transition-state theory on rev-vdW-DF2//r²SCAN+rVV10 run on a-SiO2 with a surface OH coverage of 4.1 per nm², reaction O-[C5H15N2Si]* + MoO2Cl2 → O-MoOCl2(O[C5H15N2Si])* at a full inhibitor layer of tris(dimethylamino)(methyl)silane (bound by SiMe(NMe2)3 + H* → SiC5H15N2* + C2H7N; 1.4 per nm²), less one molecule per cell,, lateral cell area 1.45 nm², under 10 Pa of gas (remark: not checked against measurements; one patch of a glass that a learned potential made; the product can fall back, so it assumes a further step that takes 1 s; the slab has a lower form; with estimated vibrations) finished: log₁₀ of the net reaction rate per surface site (s⁻¹) at 250 °C, side reactions ignored = -15.7, log₁₀ of the net reaction rate per surface site (s⁻¹) at 400 °C, side reactions ignored = -13.9, log₁₀ of the net reaction rate per surface site (s⁻¹) at 550 °C, side reactions ignored = -14.0
transition-state theory on HSE06-D3(BJ)//r²SCAN+rVV10 run on a-Si3N4 with 4.3 NH2/nm² and 4.3 NH/nm², reaction Ru(tmm)(CO)3 → Ru(tmm)(CO)2* + CO (Ru(tmm)(CO)3 = tricarbonyl(trimethylenemethane)ruthenium) at a full inhibitor layer of CF3COOH (bound by CF3COOH + NH2* → C2O2F3* + NH3; 3.4 per nm²), less one molecule per cell,, lateral cell area 1.16 nm², under 10 Pa of gas (remark: not checked against measurements; an unconfirmed saddle; its edge-sharing tetrahedra may be unusually reactive; one patch of a glass that a learned potential made; the slab has a lower form; with estimated vibrations) finished: log₁₀ of the net reaction rate per surface site (s⁻¹) at 150 °C, side reactions ignored = -16.0, log₁₀ of the net reaction rate per surface site (s⁻¹) at 250 °C, side reactions ignored = -13.0, log₁₀ of the net reaction rate per surface site (s⁻¹) at 350 °C, side reactions ignored = -10.9